Computed values

According to harmonic transition-state theory on optB88-vdW//rev-vdW-DF2, the reaction RuCp2* → Ru(cyclo[CCHCHCHCH])(Cp)* + H* on Ru(0001) precovered with 1.9 (Cp) per nm² (slab area 1.59 × 10⁻¹⁴ cm² per cell) (remark: the same calculation in rev-vdW-DF2 missed its lab check on clean surfaces' barriers; may be too fast, as any rise to the separated fragments isn't counted) has a log10 k$_{fwd}$ (s⁻¹) at 200 °C of 12.7, a log10 k$_{fwd}$ (s⁻¹) at 300 °C of 12.7 and a log10 k$_{fwd}$ (s⁻¹) at 400 °C of 12.7.